{"formula": "Nb2MoRu", "sg": "P4/mmm", "case": "neutral Mo-on-Ru antisite, 32-atom cell, from the pure elements", "xc": "PET-MAD-S 1.6 (machine-learned potential)", "formation energy E_f [eV]": 0.42}
{"formula": "intermetallic RuNi6Zn", "sg": "P4/mmm, No. 123", "case": "H_i (q = 0) defect, 32 atoms/cell", "xc": "r²SCAN", "maximum atomic displacement in the host lattice [Å]": 0.045}
{"formula": "TiVGe", "sg": "Pnma", "case": "(001) surface, 16.0 Å film", "xc": "LDA", "remark": "doubtful: it includes the strain energy of another functional's geometry", "surface energy [J/m2]": 2.65}
{"formula": "SrHOCl", "sg": "P6_3mc, No. 186", "case": "(11-20) surface plane, 6.2 Å slab", "xc": "r²SCAN+D4", "computed E_gap [eV]": 4.77}
{"formula": "PtTe2", "sg": "P-3m1", "xc": "optB88-vdW", "density of states within about 0.4 eV of the Fermi energy [states/eV per atom]": 0.374}
{"formula": "Sc4SbS3", "sg": "P63/mmc", "case": "Pb substituting for Sb, 1 in 6", "xc": "PBEsol", "density of states within about 0.4 eV of the Fermi energy [states/eV per atom]": 0.520}
{"formula": "InGeI3", "sg": "Cmcm, No. 63", "case": "(110) surface plane, 4.1 Å slab", "xc": "LDA", "remark": "doubtful: the cell's symmetry or starting geometry may have kept it from a lower structure", "valence band maximum below the vacuum level [eV]": 6.10}
{"formula": "Mo2C", "sg": "Pbcn", "case": "(110) surface, 7.4 Å film", "xc": "HISS", "electron work function [eV]": 3.81, "experiment": "Mo2C (phase not stated): work function = 4.74 eV"}
{"formula": "copper cadmium gallium telluride (CuCd2GaTe4)", "sg": "I-42m, No. 121", "xc": "r²SCAN", "computed largest E_g near the Fermi energy [eV]": 0.766, "computed HOMO-LUMO gap [eV]": 0.766}
{"formula": "ZrGeO4", "sg": "I41/a", "case": "Bi substituting for Zr, 25% Bi", "xc": "LDA", "remark": "doubtful", "net magnetic moment of the simulation cell (spin only) [Bohr magnetons]": 0.247, "highest spin magnetic moment among all atomic sites [Bohr magnetons]": 0.045}
{"formula": "ordered CaSn0.75Ge0.25N2", "sg": "R-3m, No. 166", "case": "Ca_i (q = 0) defect, 32-atom supercell, elemental reference states", "xc": "PBEsol", "formation energy E_f [eV]": 5.30}
{"formula": "sodium indium sulfide (Na5InS4)", "sg": "P2_1/m, No. 11", "xc": "r²SCAN+D3(BJ)", "ΔE_f [eV/atom]": -1.30}
{"formula": "intermetallic ScZr4In5", "sg": "P4/mmm, No. 123", "case": "C_i (q = 0) defect, 40-atom supercell, elemental reference states", "xc": "PET-OMAD-S (machine-learned potential)", "formation energy E_f [eV]": -0.07}
{"formula": "tungsten silicide (WSi)", "sg": "P4/nmm, No. 129", "case": "(110) surface plane, 11.2 Å slab", "xc": "mBEEF", "remark": "doubtful: it includes the strain energy of another functional's geometry", "surface energy [J/m2]": 2.51}
{"formula": "rubidium sodium copper antimonide (RbNaCuSb)", "sg": "P2_1/m, No. 11", "xc": "HSE06", "atomic volume [Å3/atom]": 30.0}
{"formula": "PdAgS4", "sg": "P2/c", "xc": "N12", "remark": "doubtful: it includes the strain energy of another functional's geometry", "ΔE_f [eV/atom]": 0.02}
{"formula": "uranium molybdenum carbide (UMoC2)", "sg": "Pnma, No. 62", "case": "(001) surface plane, 5.5 Å slab", "xc": "SG4", "remark": "doubtful: it includes the strain energy of another functional's geometry", "surface energy [J/m2]": 3.39}
{"formula": "intermetallic Ir2RhGa6", "sg": "P-3m1, No. 164", "case": "Ga_Rh (q = 0) defect, 36-atom supercell, elemental reference states", "xc": "MACE-MPA-0 (machine-learned potential)", "formation energy E_f [eV]": 0.85}
{"formula": "intermetallic Nb6Ta3Mo2Ti", "sg": "Immm, No. 71", "xc": "MACE-MPA-0 (machine-learned potential)", "Voigt–Reuss–Hill shear modulus [GPa]": 25.60, "Hill Young's modulus E_H [GPa]": 73.39, "maximum zone-centre phonon frequency ω_max of the modelled cell [cm⁻¹]": 204.9, "mixing enthalpy with respect to Immm Nb6Mo5Ti and Immm Nb6Ta5Ti [meV/atom]": 12.68, "Poisson's ratio (Voigt–Reuss–Hill average)": 0.434, "polycrystalline P-wave velocity [km/s]": 4.554}
{"formula": "Zn2CdIn3P3Se3", "sg": "Cm", "xc": "HSE06", "electron effective mass [m0]": 0.10}
{"formula": "SnO2", "sg": "P6222", "xc": "HSE06", "ΔE_f [eV/atom]": -1.32, "experiment": "SnO2 (tetragonal, P42/mnm): formation enthalpy = -577.6 kJ/mol (298.15 K)"}
{"formula": "RuRh2", "sg": "P-3m1", "case": "(11-20) surface, 5.3 Å film", "xc": "HSE06", "remark": "doubtful: it includes the strain energy of another functional's geometry", "surface energy [J/m2]": 2.87}
{"formula": "gadolinium bismuth oxide (GdBiO4)", "sg": "C2/c, No. 15", "case": "Sn_Bi defect, 1 out of 4", "xc": "r²SCAN", "computed largest E_g near the Fermi energy [eV]": 1.753, "computed HOMO-LUMO gap [eV]": 0.000}
{"formula": "LuPd2Si", "sg": "Pnma", "case": "Sb substituting for Si, 1 in 8", "xc": "HSE06", "density of states within about 0.4 eV of the Fermi energy [states/eV per atom]": 0.285}
{"formula": "intermetallic Ti2Rh", "sg": "I4/mmm, No. 139", "case": "(110) surface plane, 4.3 Å slab", "xc": "HISS", "electron work function [eV]": 4.21}
{"formula": "strontium palladium phosphide (SrPdP)", "sg": "I4_1md, No. 109", "case": "(100) surface plane, 8.4 Å slab", "xc": "PBEsol", "density of states within about 0.2 eV of the Fermi energy [states/eV per atom]": 0.629}
{"formula": "hafnium tungsten titanium oxide (Hf2WTiO8)", "sg": "Imm2, No. 44", "case": "(010) surface plane, 10.1 Å slab", "xc": "LDA", "density of states within about 0.2 eV of the Fermi energy [states/eV per atom]": 0.462, "spin polarization near the Fermi level [%]": 1.13, "highest spin magnetic moment among all atomic sites [Bohr magnetons]": 0.124}
{"formula": "yttrium iridium gallium silicide (YIr2GaSi)", "sg": "P4/nmm, No. 129", "case": "(100) surface plane, 6.1 Å slab", "xc": "r²SCAN+SOC", "density of states within about 0.2 eV of the Fermi energy [states/eV per atom]": 0.497}
{"formula": "B20 RuGe", "sg": "P2_13, No. 198", "case": "Te_Ge defect, 1 out of 16", "xc": "r²SCAN", "computed HOMO-LUMO gap [eV]": 0.000}
{"formula": "ordered CaRhSi0.5Ge0.5N", "sg": "P2_1/m, No. 11", "xc": "PET-OMAD-S (machine-learned potential)", "ΔE_f [eV/atom]": -0.97}
{"formula": "intermetallic Ta6FeGa2", "sg": "P-62m, No. 189", "xc": "SevenNet-l3i5 (machine-learned potential)", "atomic volume [Å3/atom]": 17.0}
{"formula": "MoSi3C4", "sg": "Cm, No. 8", "xc": "r²SCAN", "computed E_gap [eV]": 0.00}